When an O vacancy near the interface of amorphous HfO2 on amorphous In2O3 (1.0 Å into the amorphous HfO2 from interface 1, at a site bonded to 3 Hf + 1 In) is calculated with TASK (remark: one site in one model; one charge is only metastable; not converged with the cell's size; the same calculation in HSE06 missed its lab check), the (+1/0) charge transition level above the a-In2O3 VBM is 2.04 eV.